Computed values

compound	system	method	remark	result
a-InGaZnO4 obtained at a quenching rate of 3 K ps⁻¹	Zn atom (bonded to 4 O; 3.51 Å from the defect) at an O vacancy (charge +2; the missing O was bonded to 1 In and 2 Ga; nearest metals Ga at 2.4 Å, Zn at 2.7 Å, Ga at 2.7 Å, In at 2.8 Å and Zn at 2.8 Å)	LAK on r²SCAN geometries	such values missed their lab check; a learned potential made the glass	quadrupole coupling C_Q of ⁶⁷Zn -25.4 MHz
amorphous TiO2 surface with an OH density of 4.1 nm⁻²	reaction O-[C5H13O2Si]* + HfCl4 → O-HfCl3* + [C5H13O2Si]Cl* at a full inhibitor layer of trimethoxy(propyl)silane (bound by Si(nPr)(OMe)3 + H* → SiC5H13O2* + CH4O; 2.0 per nm²), less one molecule per cell,, supercell area of 1.46 nm²	r²SCAN+rVV10	one patch of a glass that a learned potential made	Bader charge of the reacting O atom at the transition state -1.24 e; Bader charge of the reacting Si atom at the transition state 3.09 e; Bader charge of the reacting Hf atom at the transition state 2.55 e; Bader charge of the reacting Cl atom at the transition state -0.73 e